DFT results

Crystal; Space group; Case; Functional; Remark; Result
β-Ga2O3; -; pair made of a N-on-O substitution and a N-on-O substitution, charge: +1 e, spin: 1/2, sites: O (CN 3, avg. O–Ga 1.87 Å) and O (CN 3, avg. O–Ga 1.87 Å), point group: ~C_2h; DD-PBE0 on HSE06 geometries; this charge is never the stable one; "net spin on all the Ga atoms 0.09 electrons; net spin on all the N atoms 0.77 electrons; net spin on all the O atoms 0.14 electrons"
adsorbate-free Ir(111); -; "C atom (bonded to 3 H and C; one of 2 alike) of intact adsorbed acetone, at a coverage of 0.98/nm²"; PBEsol ΔSCF on r2SCAN+rVV10 geometries; not checked against measurements; core-level C 1s binding-energy shift (relative to C bonded to 3 H and C in gaseous acetone, after adding the adsorbate-free surface's work function) -0.87 eV
I-atom loss on electron ionization of gaseous InBr2I (products: InBr2⁺ + I + 2 e⁻); -; -; r2SCAN-D4//ωB97X-D3(BJ); not checked against measurements; thermochemical threshold energy at 0 K 10.45 eV
monoclinic HfO2; -; pair made of an O vacancy and a N-on-O substitution, in the most stable geometry along its diffusion pathway; r2SCAN meta-GGA; "a rival form or path lies close; not checked against measurements"; "relaxation volume (charge +1, Fermi level at the valence band top) 0.8 Å³; relaxation volume (charge +1, Fermi level at the conduction band bottom) 1.7 Å³"
decomposition NH3* → NH2* + H* over Al-terminated γ-TiAl(110); -; -; harmonic transition-state theory on RPBE//rev-vdW-DF2; -; "log10 of the forward rate constant in s⁻¹ (200 °C) 2.4; log10 of the forward rate constant in s⁻¹ (300 °C) 4.1; log10 of the forward rate constant in s⁻¹ (400 °C) 5.3; log10 of the backward rate constant in s⁻¹ (300 °C, per site at unit coverages) 0.6; log10 of the reaction probability per collision from the gas (300 °C) -6.6"
trifluoroacetylacetone (enol) adsorbed on Si(100)-(2×1), with one OH and one H on each dimer, and every OH on the same side of the row; -; coverage 0.85 per nm², reacted: 1 of its O on 1 Si, 1 of its C on 1 Si, inserted into a surface bond, and in the surface 1 Si-Si bond opened; r2SCAN+rVV10; "not checked against measurements; other products may be lower"; reactive adsorption energy from the gas (negative if exothermic) -1.19 eV
CoGa3; P42/mnm; r2SCAN structure; r2SCAN + Boltzmann transport with a constant relaxation time; "this method missed its lab check on Hall coefficients for a constant mean free path; the mean Hall coefficient's sign depends on the scattering that is assumed"; "ordinary weak-field Hall coefficient at 295 K (negative if electron-like) (field along a) 0.811 ×10⁻¹⁰ m³/C; ordinary weak-field Hall coefficient at 295 K (negative if electron-like) (field along c) -12.4 ×10⁻¹⁰ m³/C; ordinary weak-field Hall coefficient at 295 K (negative if electron-like) (averaged over directions) -3.60 ×10⁻¹⁰ m³/C"
gas-phase reaction Y(OMe)3 + H2O → Y(OH)(OMe)2 + MeOH; -; -; PBE0-D3(BJ); "not checked against measurements; the saddle lies below the separated products; the reactants first form a complex; the barrier from the reactants' complex may be much higher"; "activation enthalpy at 298 K (one step, from separated reactants) -79.2 kJ/mol; activation entropy at 298 K and 1 bar (one step, from separated reactants) -161 J/(mol K)"
Al; Fm-3m, No. 225; type-B ledge (close-packed, with a triangular microfacet as its riser) on the (111)-oriented surface, unreconstructed monatomic step, vicinal (331) surface, terrace width 5.7 Å, Al atom with coordination number 11 (cutoff 3.41 Å); DFT (PBEsol); -; "outward displacement from the bulk site (normal to the vicinal surface) 0.07 Å; mean change in its bond lengths from the bulk -0.1 %"
hydroxylated monoclinic ZrO2(-111) surface bearing 4.5 bridging OH/nm², after 4.5 OH/nm² were substituted by Br; -; reaction OH(surface) + 1/2 Br2(g) → Br(surface) + 1/2 O2(g) + 1/2 H2(g), 1.33 nm^2 surface supercell; r2SCAN+rVV10; not checked against measurements; mean reaction energy (from zero up to this coverage) 1.58 eV
bcc W(100) roughened by 0.25 monolayer of its own atoms on random lattice sites; -; averaged over 2 configurations, surface cell area 161 Å²; r2SCAN meta-GGA; "not checked against measurements; the bare face reconstructs in this cell"; "fraction of reflected electrons that keep their in-plane wavevector 0.44; fraction of electrons reflected into another band 0.41"
Y–Ba pair (neutral atoms, isolated); -; lowest state found, referenced to the free atoms; scalar-relativistic ωB97M-V; not checked against measurements; "interaction energy (0.8 Å apart) 633.0 eV; interaction energy (0.9 Å apart) 409.9 eV; interaction energy (1 Å apart) 276.2 eV; interaction energy (1.1 Å apart) 190.1 eV; interaction energy (1.2 Å apart) 132.2 eV; interaction energy (1.3 Å apart) 92.63 eV"
a-Si3N4 with 4.3 NH2/nm² and 4.3 NH/nm²; -; "reaction RuO4 → RuO4* (in which the surface's Si-N bond parts) at a full inhibitor layer of HCOOH (bound by HCOOH + NH2* → CHO2* + NH3; 4.3 per nm²), less one molecule per cell,, 1.16 nm² periodic slab, gas held at 10 Pa"; transition-state theory on rev-vdW-DF2//r2SCAN+rVV10; "not checked against measurements; a higher saddle may lie on the way; from a constrained structure, not a true saddle; its edge-sharing tetrahedra may be unusually reactive; one patch of a glass that a learned potential made; the slab has a lower form; with estimated vibrations"; log10 of the rate constant of the reaction from the adsorbed state in s⁻¹ (250 °C) -12.9
atomic H adsorbed on Al-terminated θ-CuAl2(001) precovered with 2.7 (Cp) per nm²; -; cell cross-section 1.83 nm^2; rev-vdW-DF2; "this method missed its lab check on clean surfaces; the clean surface's cell may differ in width"; change in adsorption energy from the clean surface (positive if weaker) 0.06 eV
Si2N2O; -; recoiling O atom, sinoite structure, axes c < b < a, bonded to 2 Si, 200-atom cell at 0 K, kicked about 3° off [0-10], 100° from pointing at a bonded neighbour; r2SCAN molecular dynamics; not checked against measurements; "energy stored in the relaxed damage (after a recoil of 13.1 eV) 7.42 eV; energy stored in the relaxed damage (after a recoil of 14.3 eV) 7.41 eV"
amorphous ternary oxide containing gallium and zinc in a mole ratio of 1 to 1; -; "Zn atom (bonded to 4 O; 3.26 Å from the defect) at interstitial H (charge -1; as H on metal; nearest metals Ga at 1.6 Å, Zn at 2.4 Å, Ga at 3.0 Å, Ga at 3.2 Å and Zn at 3.3 Å)"; r2SCAN meta-GGA; "not checked against measurements; a learned potential made the glass; usually not the lowest form at this charge; without the cell's charged background, about 0.2 eV higher per unit of positive charge; with the core hole its sign may differ"; "initial-state Zn 1s binding-energy shift (relative to its element's mean in the defect-free film) -0.12 eV; initial-state Zn 1s binding-energy shift (relative to the same atom without the defect) 0.19 eV"